First-principles data

At the r²SCAN level, Ta<sub>2</sub>V<sub>3</sub>W in R-3m shows an atomic volume of 15.5 A^3/atom. According to PBEsol, the (110) surface of BaPdS2 in Cmcm (17.0 Å film) has an ionization potential of 3.36 eV. At the r2SCAN+SOC level, the point defect Ga<sub>Si</sub> in Ni<sub>6</sub>BSi<sub>2</sub> in P31m (sublattice concentration 1/6) shows a near-Fermi-level density of states (DOS, window half-width ≈ 0.4 eV) of 0.496 states/eV per atom. At the PBEsol level, Cu3AgBi2O8 in P-1 shows an E<sub>form</sub> of -0.78 eV/atom. According to mTASK, the (101) surface of PdAg4Zn5 in P4/mmm (9.1 Å film) has a theoretical E<sub>g</sub> of 0.00 eV. According to GAM, the point defect Re<sub>Mo</sub> in NbMoCr<sub>4</sub> in F-43m (sublattice concentration 1/4) has an energy of substitution of -0.04 eV. At the GAM level, the (100) surface of AgZnPS<sub>4</sub> in I-4 (8.5 Å thick) (remark: doubtful: it includes the strain energy of another functional's geometry) shows a surface formation energy of 0.24 J m⁻². At the PET-OMat-S (machine-learned potential) level, In<sub>3</sub>P<sub>2</sub>As in Pmm2 shows an atomic volume of 27.5 A^3/atom. According to r²SCAN, the point defect Cd<sub>Mn</sub> (next to 4 Mn and 4 Si) in D03 Mn<sub>3</sub>Si (sublattice concentration 1/24) (remark: doubtful: the run may have ended in a false, metastable or unconverged electronic or spin state) has a near-Fermi-level density of states (DOS, window half-width ≈ 0.4 eV) of 0.623 states/eV per atom, a spin polarization near E<sub>F</sub> of -6.04 %, a total spin moment per cell of 47.37 Bohr magnetons and a highest spin magnetic moment among all atomic sites of 3.125 Bohr magnetons. According to HSE06, the (11-20) surface of Be6NiZn in R-3m (5.5 Å film) has a near-Fermi-level density of states (DOS, window half-width ≈ 0.2 eV) of 0.287 states/eV per atom. At the r²SCAN level, a (11-20) slab of Zr<sub>2</sub>WVC<sub>4</sub> (film thickness ~8 Å) shows an E<sub>vac</sub> − E<sub>F</sub> of 3.49 eV. At the PBEsol level, the neutral point defect V<sub>Nb</sub> (next to 2 Nb and 6 Ta) in Ta<sub>13</sub>Nb<sub>3</sub> in Amm2 (calculated in a cell of 32 atoms) (remark: doubtful) shows a near-Fermi-level density of states (DOS, window half-width ≈ 0.4 eV) of 1.224 states/eV per atom. At the N12-SX level, the (110) surface of TiRhAs in F-43m (6.2 Å thick) shows an ionization potential of 4.03 eV. At the HSE06 level, Ca<sub>5</sub>LaN<sub>4</sub> in C2/m (remark: doubtful: it includes the strain energy of another functional's geometry) shows an E<sub>form</sub> of -0.79 eV/atom. At the r²SCAN level, the (100) surface of SrPt<sub>2</sub>ZnGe in I-4m2 (4.3 Å thick) shows a surface formation energy of 1.03 J m⁻². According to GAM, the (10-10) surface of Sc<sub>3</sub>RuPt<sub>2</sub> in P-3m1 (11.8 Å thick) (remark: doubtful) has a near-Fermi-level density of states (DOS, window half-width ≈ 0.2 eV) of 0.567 states/eV per atom. At the PBEsol level, LaGaO<sub>3</sub> in Imma shows an E<sub>form</sub> of -2.78 eV/atom. According to HSE06, vanadium on the zinc site (site 2 of 4) in 8H-ZnS (sublattice concentration 1/24) has a theoretical energy separation between the highest filled and lowest empty states of 1.511 eV, a total spin moment per cell of 3 Bohr magnetons and a highest spin magnetic moment among all atomic sites of 2.539 Bohr magnetons. At the rev-vdW-DF2 level, a (100) slab of CaAuGa (about 8 Å thick, orientation given in the ordered crystal's axes, with yttrium in place of the outermost calcium) shows an E<sub>vac</sub> − E<sub>F</sub> of 3.42 eV. At the PBEsol level, Ag substituting for In in CsCl-type RhIn in Pm-3m (1 in 16) shows a near-Fermi-level density of states (DOS, window half-width ≈ 0.4 eV) of 0.425 states/eV per atom. At the PBEsol level, the point defect Pb<sub>Sb</sub> in a sheet of CoSb<sub>2</sub>O<sub>3</sub>Br<sub>2</sub> (Pb doping level: 12.5%) (remark: not the ground state; doubtful) shows an E<sub>vac</sub> − E<sub>F</sub> of 5.18 eV. At the r²SCAN level, the point defect Sr<sub>La</sub> in zircon-type LaVO<sub>4</sub> (sublattice concentration 1/6) shows a lattice parameter along the a axis of 7.471 Å, a cell length c of 6.569 Å, a mean distance between the dopant and its 8 nearest neighbours of 2.563 Å and a ΔV/V (per-atom volumes) of 0.501 %. According to rev-vdW-DF2, a two-dimensional structure of tolbachite (CuCl<sub>2</sub>) (number of layers: 3) has a magnetic moment of 0.31 μB per atom. According to HSE06, monoclinic LaTaO<sub>4</sub> in P2<sub>1</sub>/c has a theoretical largest energy gap near the Fermi level of 5.098 eV and a theoretical energy separation between the highest filled and lowest empty states of 5.098 eV.